Calculated properties

| Compound | Symmetry | System | Method | Result |
|---|---|---|---|---|
| AsGePZn (0001) | R3m | Zn-terminated, with P beneath and, on the other side, As-terminated, with Ge beneath | r2SCAN | mean surface excess energy per unit area 0.40 J/m2; mean surface stress (f_xx + f_yy)/2 (tension positive) 0.3 N/m |
| hexagonal ZrO | P-62m | (11-20) surface, ending in 2 O over O and, on the other side, ending in 3 Zr over O | r2SCAN | mean surface excess energy per unit area 1.77 J/m2; mean surface stress (f_xx + f_yy)/2 (tension positive) 3.5 N/m |
| Cr₂Ge₂Th (001) | I4/mmm | Th-terminated, with Ge beneath and, on the other side, Ge-terminated, with 2 Cr beneath | r2SCAN | mean surface excess energy per unit area 1.88 J/m2; mean surface stress (f_xx + f_yy)/2 (tension positive) -0.1 N/m |
| BiZnF6 | P-31c | (10-11) surface, ending in F over F, F and Bi and, on the other side, ending in F over F, ZnF and Bi | r2SCAN | mean surface excess energy per unit area 0.32 J/m2; mean surface stress (f_xx + f_yy)/2 (tension positive) -0.2 N/m |
| CuLa₂PtSn₄ (113) | Amm2 | Pt-terminated, with Sn beneath and, on the other side, Cu-terminated, with Sn beneath | r2SCAN | mean surface excess energy per unit area 0.74 J/m2; mean surface stress (f_xx + f_yy)/2 (tension positive) 1.1 N/m |
| A15 AuNb₃ (100) | - | Nb-terminated, with Nb₂Au beneath and, on the other side, Nb₂Au-terminated, with Nb beneath | r2SCAN | mean surface excess energy per unit area 2.34 J/m2; mean surface stress (f_xx + f_yy)/2 (tension positive) 2.7 N/m |
| MoW₃ (110) | P4/mmm | WMo-terminated, with 2 W beneath and, on the other side, terminated by 2 W, with WMo beneath | r2SCAN | mean surface excess energy per unit area 4.17 J/m2; mean surface stress (f_xx + f_yy)/2 (tension positive) 3.0 N/m |
| La4SnBi2 | I-42d | (101) surface, ending in Bi over La and Bi and, on the other side, ending in La over Bi | r2SCAN+rVV10 | mean surface excess energy per unit area 0.97 J/m2; mean surface stress (f_xx + f_yy)/2 (tension positive) 0.4 N/m |
| langasite-type Ga₅La₃O₁₄Sn (101̄0) | - | Ga-terminated, with O beneath and, on the other side, O-terminated, with GaO beneath | r2SCAN | mean surface excess energy per unit area 1.28 J/m2; E − E_VBM of occupied surface states 0.99 eV; mean surface stress (f_xx + f_yy)/2 (tension positive) -1.2 N/m |
| PtRu₅ (101̄1) | P6̄2m | Ru-terminated, with Ru, Ru and Pt beneath and, on the other side, Ru-terminated, with Ru and Pt beneath | r2SCAN | mean surface excess energy per unit area 3.24 J/m2; mean surface stress (f_xx + f_yy)/2 (tension positive) 3.6 N/m |
| Co₅Ir (201̄) | C2/m | Co₂Ir-terminated, with Co beneath and, on the other side, Co-terminated, with Co and Co beneath | r2SCAN | mean surface excess energy per unit area 2.38 J/m2; mean surface stress (f_xx + f_yy)/2 (tension positive) 2.4 N/m |
| CoIn2 | P-1 | (010) surface, ending in In over Co and, on the other side, ending in In over In, In and 2 Co | r2SCAN | mean surface excess energy per unit area 0.78 J/m2; mean surface stress (f_xx + f_yy)/2 (tension positive) 1.9 N/m |
| CrFe₆Ge (100) | P4/mmm | CrFe₃-terminated, with Fe₃Ge beneath and, on the other side, Fe₃Ge-terminated, with CrFe₃ beneath | r2SCAN | mean surface excess energy per unit area 1.91 J/m2; mean surface stress (f_xx + f_yy)/2 (tension positive) 1.4 N/m |
| CoPTa₄ (001) | P4/mcc | terminated by 4 Ta, with CoP beneath and, on the other side, CoP-terminated, with 4 Ta beneath | r2SCAN | mean surface excess energy per unit area 2.69 J/m2; mean surface stress (f_xx + f_yy)/2 (tension positive) 2.5 N/m |
| LaAu2In2 | I4/mmm | (001) surface, ending in 2 In over Au and, on the other side, ending in Au over La | r2SCAN | mean surface excess energy per unit area 1.17 J/m2; mean surface stress (f_xx + f_yy)/2 (tension positive) 0.8 N/m |
| B₂CNdRh₂ (001) | I4/mmm | NdC-terminated, with B beneath and, on the other side, B-terminated, with 2 Rh beneath | r2SCAN | mean surface excess energy per unit area 1.95 J/m2; mean surface stress (f_xx + f_yy)/2 (tension positive) 1.4 N/m |
| In₂NTi₆ (100) | P4/mmm | Ti₂In₂-terminated, with Ti₄N beneath and, on the other side, Ti₄N-terminated, with Ti₂In₂ beneath | r2SCAN | mean surface excess energy per unit area 1.74 J/m2; mean surface stress (f_xx + f_yy)/2 (tension positive) 1.9 N/m |
| fluorite-type cobalt disilicide (100) | Fm3̄m | terminated by 2 Si, with Co beneath and, on the other side, Co-terminated, with 2 Si beneath | r2SCAN | mean surface excess energy per unit area 2.46 J/m2; mean surface stress (f_xx + f_yy)/2 (tension positive) 0.2 N/m |
| GdRh2 | Fd-3m | (100) surface, ending in Gd over 2 Rh and, on the other side, ending in 2 Rh over Gd | r2SCAN | mean surface excess energy per unit area 1.98 J/m2; mean surface stress (f_xx + f_yy)/2 (tension positive) 2.1 N/m |
| Ru₂Te₂Y₇ (001) | Imm2 | Te-terminated, with Y₂Te beneath and, on the other side, terminated by 2 Y, with Y beneath | r2SCAN | mean surface excess energy per unit area 0.88 J/m2; mean surface stress (f_xx + f_yy)/2 (tension positive) 1.8 N/m |
| L12 NbRu₃ (100) | - | NbRu-terminated, with 2 Ru beneath and, on the other side, terminated by 2 Ru, with NbRu beneath | r2SCAN | mean surface excess energy per unit area 2.98 J/m2; mean surface stress (f_xx + f_yy)/2 (tension positive) 3.4 N/m |
| ethylenediammonium tetrachlorocadmate (100) | P2₁/c | H-terminated, with 2 H beneath and, on the other side, Cl-terminated, with Cd beneath | r2SCAN+rVV10 | mean surface excess energy per unit area 0.40 J/m2; surface LUMO depth below the bulk conduction band minimum 0.74 eV; mean surface stress (f_xx + f_yy)/2 (tension positive) 0.8 N/m |
| B2 ruthenium monosilicide (111) | - | Ru-terminated, with Si beneath and, on the other side, Si-terminated, with Ru beneath | r2SCAN | mean surface excess energy per unit area 2.14 J/m2; mean surface stress (f_xx + f_yy)/2 (tension positive) 4.2 N/m |
| CoFe₃ (101) | I4/mmm | terminated by a half-occupied layer of Fe, with Fe, Fe, Fe and Co beneath and, on the other side, terminated by a half-occupied layer of Fe, with Fe and Co beneath | r2SCAN | mean surface excess energy per unit area 2.83 J/m2; mean surface stress (f_xx + f_yy)/2 (tension positive) 1.7 N/m |
| AlFe₅Ti₄ (001) | P4/mmm | Al-terminated, with Fe beneath and, on the other side, Fe-terminated, with Ti beneath | r2SCAN | mean surface excess energy per unit area 2.87 J/m2; mean surface stress (f_xx + f_yy)/2 (tension positive) 0.6 N/m |
| ditungsten carbide (001) | Pbcn | terminated by a half-occupied layer of W, with W beneath and, on the other side, terminated by a half-occupied layer of W, with C beneath | r2SCAN | mean surface excess energy per unit area 3.38 J/m2; mean surface stress (f_xx + f_yy)/2 (tension positive) 2.1 N/m |
| V3MoO6 | R3 | (10-11) surface, ending in O over V, O and Mo and, on the other side, ending in O over V, O and V | r2SCAN+U | mean surface excess energy per unit area 2.00 J/m2; E − E_VBM of occupied surface states 0.27 eV; mean surface stress (f_xx + f_yy)/2 (tension positive) -0.1 N/m |
| O₉Pb₃Ti₂Zr (100) | Pmm2 | ZrTi₂O₆-terminated, with Pb₃O₃ beneath and, on the other side, Pb₃O₃-terminated, with ZrTi₂O₆ beneath | r2SCAN | mean surface excess energy per unit area 0.81 J/m2; mean surface stress (f_xx + f_yy)/2 (tension positive) 1.6 N/m |
| AgBa₂Pt₂ (011) | Immm | Ag-terminated, with Pt beneath and, on the other side, Pt-terminated, with Ba beneath | r2SCAN | mean surface excess energy per unit area 0.61 J/m2; mean surface stress (f_xx + f_yy)/2 (tension positive) 0.7 N/m |
| AsCdPSi (110) | I2₁2₁2₁ | As-terminated, with CdSi beneath and, on the other side, P-terminated, with CdSi beneath | r2SCAN | mean surface excess energy per unit area 0.70 J/m2; surface LUMO depth below the bulk conduction band minimum 0.43 eV; mean surface stress (f_xx + f_yy)/2 (tension positive) 0.9 N/m |
| AuCuGa₂O₄ (101̄2) | P6̄m2 | terminated by a half-occupied layer of O, with CuO beneath and, on the other side, terminated by a half-occupied layer of O, with AuO beneath | r2SCAN | mean surface excess energy per unit area 1.40 J/m2; surface LUMO depth below the bulk conduction band minimum 0.21 eV; mean surface stress (f_xx + f_yy)/2 (tension positive) 1.0 N/m |
| HfNi₂Si₂ (001) | I4/mmm | Hf-terminated, with Si beneath and, on the other side, Si-terminated, with 2 Ni beneath | r2SCAN | mean surface excess energy per unit area 2.28 J/m2; mean surface stress (f_xx + f_yy)/2 (tension positive) -0.6 N/m |